1. defective monoclinic ZrO2 (P21/c) containing non-charge-compensated O vacancies, 1.56% of O sites, epitaxially constrained to the polar phase's 0% biaxially strained (111) plane, in its own most stable orientation, Zr32O63 cell: LDA (remark: not checked against measurements; the monoclinic phase is strongly distorted) minimum pseudocubic lattice parameter 5.042 Å, second-longest pseudocubic lattice parameter 5.145 Å, longest pseudocubic lattice constant 5.322 Å
2. aqueous oxidation of the Ge-Ge bond of GeH3-GeH3 (a cluster model of germanium) by HO2⁻, single-step oxidation in 1 M etchant, 3 extra water molecules treated explicitly: LC-ωPBE-D3(BJ)/SMD//B3LYP-D4 (remark: this method missed its lab check; ωB97M-V's barriers for Ge and SiGe are far above those from measured etch rates) overall free-energy barrier ΔG‡ (25 °C, largest climb from the reactants or any earlier minimum) 150.5 kJ mol⁻¹, log10 of the Eyring rate constant per bond (s⁻¹) at 25 °C and 1 M etchant -13.6
3. elementary step Mo(NH2)F* + H* → Mo(NH2)* + HF* on β-Mo2N(001) with mixed Mo/N termination: r2SCAN+rVV10//rev-vdW-DF2 (remark: the same calculation in rev-vdW-DF2 missed its lab check; the saddle is only one stage's, and another may be higher; DFT didn't follow the whole path) barrier height from the separately adsorbed reactants 2.36 eV
4. Fe-substituted polar orthorhombic Hf0.5Zr0.5O2 with Fe on 6.25% of cation sites and 1.56% of the O sites vacant to compensate it, 0 GPa, Hf15Zr15Fe2O63 quasirandom supercell, single configuration: GGA-PBEsol (remark: not checked against measurements) Hill bulk modulus, BH 187 GPa, VRH shear modulus 95 GPa
5. non-crystalline Zr2Al2O7, one He atom, saddle point at the diffusion bottleneck in one simulation cell, ring of 1 Al + 3 Zr + 4 O, center 1.63 Å from the nearest unperturbed host atom, closest contact d(He–O) = 1.90 Å: r2SCAN+rVV10 (remark: a learned potential made the glass) guest harm. vib. freq. (highest, glass fixed) 980 1/cm, 2nd largest harmonic wavenumber of the guest species with the host immobilized 440 1/cm
6. amorphous phase of In-Ga-Zn-O with 2:1:2 cation stoichiometry, O atom (bonded to 1 In, 1 Ga and 1 Zn; 2.82 Å from the defect) at an O vacancy holding one H (charge -1; as H on metal; the missing O was bonded to 3 In; nearest metals In at 2.1 Å, In at 2.1 Å, In at 2.2 Å, Ga at 3.3 Å and In at 3.3 Å): HSE06 on r2SCAN geometries (remark: such values missed their lab check; a learned potential made the glass; metals trap two of the electrons, and in HSE06 such forms are almost never as stable as charge +1) C_Q(¹⁷O) 3.12 MHz
7. pair of neutral Mg and Re atoms in vacuum, lowest electronic state found, relative to the separated-atom limit: scalar-relativistic Hartree-Fock (remark: not checked against measurements) interatomic potential energy U(r) at r = 0.25 Å 8538.5 eV, interatomic potential energy U(r) at r = 0.3 Å 5425.3 eV, interatomic potential energy U(r) at r = 0.35 Å 3624.9 eV, interatomic potential energy U(r) at r = 0.4 Å 2524.6 eV, interatomic potential energy U(r) at r = 0.45 Å 1807.3 eV, interatomic potential energy U(r) at r = 0.5 Å 1312.1 eV
8. HI adsorbed on Si(100)-(2×1) with one OH and one H per dimer, all OH on the same side of the row, molecular adsorbate, areal density 0.85 nm⁻²: r2SCAN+rVV10 (remark: not checked against measurements; at best metastable, as a reacted form is lower in r2SCAN+rVV10) ΔE_ads (negative means binding) -0.31 eV